According to HSE06@PBE, Ga4TeSe2S [P3m1] has a calculated direct band gap of 1.041 eV. Experiment gives unstrained InP (F-43m) a hole mass of 0.64 m_e (weighted average). Experiment gives unstrained InP (sphalerite, F-43m) a band gap of 1.3 eV. According to HSE06, InP (indium phosphide) (+6.75% shear strain between [001] and [110]) has a calculated direct band gap of 1.113 eV, a hole eff. mass (directional harmonic avg.) of 0.198 m0, an energy relative to the unstrained structure of 17.02 meV per atom and a shearing stress (τ) of 3.196 GPa. At the PBEsol level, AgBiBr6Rb2 [Fm-3m] (+2% uniaxial strain along [111]) shows a calculated direct band gap of 2.208 eV. At the PBE0 level, S3TeZn4 [R3m] (at 2 GPa) shows a calculated direct band gap of 1.899 eV. At the HSE06 level, Ag3NO3Se [R3c] shows a calculated direct band gap of 1.946 eV. According to evGW@r2SCAN, O8TiZr3 [P-43m] (at 2.5 GPa) has a calculated direct band gap of 6.202 eV. At the DD-r2SCANH level, Cs6RbKAu4P4 [Cm] shows a calculated direct band gap of 1.750 eV. According to HSE06+D3, SeF6 (selenium hexafluoride) [Im-3m] (at 6 GPa) has a calculated direct band gap of 7.006 eV, a C11 of 146.1 GPa, a C12 of 13.55 GPa and a C44 of -3.64 GPa. According to HSE06, Na3SbO4 (sodium orthoantimonate) [P-43n] has a calculated direct band gap of 4.110 eV. According to HSE06, In2PSb [Pmc21] has a calculated direct band gap of 0.480 eV. According to BLYP, Al2AsB2P3 [P3m1] has a calculated direct band gap of 0.332 eV. At the HSE06 level, Zn2HgS2Te [Cm] shows a calculated direct band gap of 1.452 eV.